Calculated properties

Task: estimate the r2SCAN on a learned potential's paths result for aluminum diffusing interstitially in B2 RuAl (space group No. 221) (path: the easiest).
Answer: migration barrier 0.09 eV

Task: estimate the r2SCAN with HSE06 band edges result for N on O's site in BaSi2O5 (space group Pnma) (site 4c at 0.34 0.25 0.04) (remark: further charges may be stable).
Answer: transition level above valence band (0/-1) 2.59 eV and transition level below conduction band (0/-1) 4.02 eV

Task: estimate the HSE06 hybrid DFT result for the (011̄2) face of barium yttrium tungsten oxide (Ba₆Y₂W₃O₁₈) (space group No. 166) (terminated by Y over BaO, from the bulk band edges).
Answer: ionization energy 3.96 eV

Task: estimate the r2SCAN meta-GGA result for the (112) face of EuCuIn₄ intermetallic (space group No. 63) (terminated by In over Cu).
Answer: surface energy 0.67 J/m²

Q: What does r2SCAN meta-GGA give for the Ni₄GeSi₃(100) surface (space group No. 6) (terminated by a half-occupied layer of Ge over Si and, on the other side, terminated by a half-occupied layer of Ge over Ni)?
A: The mean surface energy is 2.07 J/m² and the mean tensile surface stress averaged over directions is 3.0 N/m.

Task: estimate the r2SCAN with HSE06 band edges result for an aluminum atom occupying a titanium lattice site in magnesium titanium nitride (Mg₄TiN₄) (space group No. 2) (remark: further charges may be stable).
Answer: transition level above valence band (0/-1) 0.94 eV and transition level below conduction band (0/-1) 1.85 eV

Q: What does r2SCAN+U give for the cubic double perovskite Sr₂CrNbO₆(110) surface (terminated by a half-occupied layer of O over Sr₂CrNbO₂)?
A: The filled surface states above valence top is 0.51 eV and the tensile surface stress averaged over directions is 0.7 N/m.

Task: estimate the r2SCAN+U result for NiSb2O6 (space group P42/mnm).
Answer: magnetic moment 0.00 μB per atom